First-principles data

Hole carriers in orthorhombic Ba₂PtH₆ in No. 64 was studied in r2SCAN + SOC, where its Seebeck coefficient (1e+18 cm⁻³ doping, 600 K) equals 769 μV K⁻¹, its Seebeck coefficient (1e+19 cm⁻³ doping, 600 K) equals 570 μV K⁻¹, its Seebeck coefficient (1e+20 cm⁻³ doping, 600 K) equals 371 μV K⁻¹ and its Seebeck coefficient (1e+21 cm⁻³ doping, 600 K) equals 165 μV K⁻¹.
Within r2SCAN+U, triclinic BaMn₂(P₂O₇)₂ in No. 2 is found to have a closest P–O contact distance of 1.48 Å, a closest Mn–O contact distance of 1.92 Å and a closest Ba–O contact distance of 2.76 Å.